| Compound | Space group | System | Theory | Calculated E_gap [eV] |
|---|---|---|---|---|
| (100) monoclinic Sr₂ZnNAs surface | P2₁/m | film 19.5 angstroms in thickness | rSCAN | 0.76 |
| (0001) trigonal MgIr₂Sn₂ surface | P3̄m1 | film 10.8 angstroms in thickness | DFT (r2SCAN) | 0.00 |
| monoclinic V₃Rh₇ | C2/m | - | r2SCAN+rVV10 | 0.00 |
| Y2ScZr3N6 | C2/m | (010) surface, 9.8 Å film | HISS+SOC | 0.00 |
| Li3LaAs2 | - | (10-10) film, about 11 Å thick, with Na for the outermost Li | hybrid DFT (HSE06) | 0.56 |
| (110) tetragonal CaYS₂ surface | P4/mmm | film 8.3 angstroms in thickness | hybrid DFT (HSE06) | 0.00 |
| VPt3S3Se5 | Cm | sheet, 2 layers | HSE06+D3(BJ) | 0.56 |
| (100) tetragonal YZnGa₃ surface | I4mm | film 6.2 angstroms in thickness | DFT (r2SCAN) | 0.00 |